Computed values

zirconium cobalt hydride (ZrCoH3) [Cmcm] ([001], [010] shear strain component = +2.25%) was studied in GGA-PBE, where its N(E) within ~0.2 eV of E_F equals 0.370 states/eV per atom, its electron spin polarization in an energy window around E_F equals 1.19 %, its highest spin moment of any atom equals 0.653 μ_B, its strain energy equals 0.841 meV atom⁻¹ and its τ equals 1.504 GPa.
TiNiSi2 [P4/mmm] (+2% (001) biaxial strain) was studied in GGA-PBE, where its N(E) within ~0.2 eV of E_F equals 0.475 states/eV per atom, its mean Fermi speed equals 4.256 10⁵ m/s, its strain energy equals 8.052 meV atom⁻¹ and its mean in-plane stress σ_∥ (positive = tensile) equals 4.920 GPa.
Within GGA-PBE, LiCaCu4 [Cmmm] (+1.5% (100) biaxial strain, out-of-plane dimension fixed) is found to have a N(E) within ~0.2 eV of E_F of 0.399 states/eV per atom, a strain energy of 2.493 meV atom⁻¹ and a mean in-plane stress σ_∥ (positive = tensile) of 1.682 GPa.
WReS2Te2 [P-6m2] was studied in GGA-PBE, where its N(E) within ~0.2 eV of E_F equals 0.338 states/eV per atom.